Simulation summary

| compound | space group | case | method | remark | surface energy per unit area [J m-2] | observed |
|---|---|---|---|---|---|---|
| TiPt5 | Cmmm | (100) surface, 3.9 Å film | TM | doubtful: it includes the strain energy of another functional's geometry | 2.62 | - |
| RuFeP4 | P2/m | (110) surface, 4.9 Å film | r²SCAN+rVV10 | - | 1.19 | - |
| Mn5Rh | P-62m | (10-10) surface plane, 15.1-Å-thick slab | HSE06 | doubtful: it includes the strain energy of another functional's geometry | 2.89 | - |
| Sn | Pa-3 | (110) surface plane, 8.5-Å-thick slab | PET-OMat-S (machine-learned potential) | doubtful: the cells may differ in a second way, such as a distortion that only some of them made, so their differences needn't come from the stated change | 0.30 | Sn (I41/amd): mean surface energy 0.685 J/m² (solid-vapour, at the melting point) |
| Mo4BSi | P4/mcc | (110) surface plane, 8.1-Å-thick slab | PBEsol | - | 3.03 | - |
| Y6AuAg5 | P2/m | (001) surface plane, 22.8-Å-thick slab | PET-OMat-S (machine-learned potential) | - | 0.86 | - |
| Fr3FeF6 | Fm-3m | (110) surface plane, 13.5-Å-thick slab | HSE06 | - | 0.17 | - |
| NbCo6Al5 | Cmmm | (010) surface plane, 6.1-Å-thick slab | vdW-DF2 | doubtful: it includes the strain energy of another functional's geometry | 1.57 | - |
| CoNi3Cu2 | Pmn21 | (100) surface plane, 7.4-Å-thick slab | r2SCAN | - | 2.22 | - |
| Ni5As2 | Ibam | (110) surface plane, 10.3-Å-thick slab | LDA | doubtful: it includes the strain energy of another functional's geometry | 1.60 | - |
| CdGa2HfO6 | P-3m1 | (10-10) surface, 11.9 Å film | MACE-MPA-0 (machine-learned potential) | - | 0.30 | - |
| Cu3Zn | Pm-3m | (111) surface, 4.2 Å film | MACE-MPA-0 (machine-learned potential) | - | 1.05 | - |